Calculated properties

The Pt(Ir) defect (4-fold site) in Mg2Ir5CuB2 in #127 (sublattice concentration 1/20) was studied in DFT (r2SCAN), where its substitution energy equals -0.13 eV.

Within DFT (r2SCAN), a neutral Sb vacancy (site 2 of 4) in In5GaAs2Sb4 in P1 (36-atom cell) is found to have a mean outward shift of the defect site's first shell of neighbours of -0.079 Å and a largest shift of a host atom of 0.739 Å.

Within r2SCAN+D3(BJ), NaTaBr6 in #12 is found to have a volume of 30.9 Å³ per atom.

Within SG4, La3Ag3In in #2 is found to have a density of states within about 0.4 eV of the Fermi level of 1.101 states/eV per atom.